Simulation summary

BNiSe3 in No. 12 | r2SCAN+rVV10 | layer electron affinity 5.17 eV | layer thickness between outermost nuclei 2.87 Å | layer spacing in the crystal 6.18 Å | shortest contact between layers 3.83 Å